Q: What does LAK on r2SCAN geometries give for an O atom (bonded to 1 In and 2 Ga; 2.55 Å from the defect) at interstitial H (charge -1; as H on metal; nearest metals Ga at 1.5 Å, In at 3.0 Å, In at 3.0 Å, Ga at 3.1 Å and Ga at 3.2 Å) in a-In-Ga-O (cation ratio In:Ga = 1:2) (remark: such values missed their lab check; a learned potential made the glass; usually not the lowest form at this charge)?
A: The ¹⁷O NMR quadrupolar coupling parameter C_Q is 4.77 MHz.

Q: What does HSE06 on r2SCAN geometries give for an O atom (bonded to 3 In and 1 Ga; 3.98 Å from the defect) at an O vacancy (charge +2; the missing O was bonded to 2 In and 2 Zn; nearest metals In at 2.2 Å, In at 2.4 Å, Zn at 2.7 Å, Zn at 2.9 Å and Zn at 3.1 Å) in amorphous phase of InGaZnO$_{4}$ (270 K/ps quench) (remark: such values missed their lab check; a learned potential made the glass)?
A: The ¹⁷O NMR quadrupolar coupling parameter C_Q is 2.58 MHz.

Q: What does HSE06 on r2SCAN geometries give for an O atom (bonded to 1 In, 1 Ga and 1 Zn at 1.85 to 2.09 Å) in a-In–Ga–Zn–O with cation ratio In:Ga:Zn = 1:3:6 (defect-free, quenched sample 1) (remark: such values missed their lab check; a learned potential made the glass)?
A: The ¹⁷O NMR quadrupolar coupling parameter C_Q is 4.31 MHz.

Q: What does r²SCAN give for an O atom (bonded to 3 In; to 4 In without the defect; 3.72 Å from the defect) at an O vacancy (charge +2; the missing O was bonded to 4 In; nearest metals In at 2.5 Å, In at 2.6 Å, In at 2.6 Å, In at 2.8 Å and In at 3.3 Å) in glassy In$_{2}$O$_{3}$ (remark: such values missed their lab check; a learned potential made the glass)?
A: The ¹⁷O NMR quadrupolar coupling parameter C_Q is 5.16 MHz and the asymmetry parameter of the nuclear quadrupole interaction is 0.54.

Task: estimate the LAK on r2SCAN geometries result for an O atom (bonded to 2 In and 2 Zn; 3.05 Å from the defect) at an O vacancy holding two H (charge +2; as one H on metal and a hydroxyl; the missing O was bonded to 1 In and 3 Zn; nearest metals Zn at 2.0 Å, Zn at 2.3 Å, Zn at 2.4 Å, In at 2.4 Å and Zn at 3.2 Å) in a-In-Zn-O (cation ratio In:Zn = 1:3) (remark: such values missed their lab check; a learned potential made the glass).
Answer: ¹⁷O NMR quadrupolar coupling parameter C_Q 1.38 MHz

Q: What does r2SCAN with semicore states give for an O atom (bonded to 2 In, 1 Ga and 1 Zn at 1.84 to 2.60 Å) in a-In–Ga–Zn–O with cation ratio In:Ga:Zn = 3:1:2 (defect-free, quenched sample 4) (remark: such values missed their lab check; a learned potential made the glass)?
A: The ¹⁷O NMR quadrupolar coupling parameter C_Q is 4.24 MHz.

Q: What does LAK on r2SCAN geometries give for an O atom (bonded to 2 Ga and 1 Zn at 1.81 to 2.07 Å) in a-Ga-Zn-O (cation ratio Ga:Zn = 5:1) (defect-free, quenched sample 2) (remark: such values missed their lab check; a learned potential made the glass)?
A: The ¹⁷O NMR quadrupolar coupling parameter C_Q is -4.04 MHz.

Q: What does r2SCAN with semicore states give for an O atom (bonded to 4 In at 2.11 to 2.28 Å) in a-In–Ga–Zn–O with cation ratio In:Ga:Zn = 2:1:1 (defect-free, quenched sample 4) (remark: such values missed their lab check; a learned potential made the glass; the sign means little, as η is near 1)?
A: The ¹⁷O NMR quadrupolar coupling parameter C_Q is 2.47 MHz.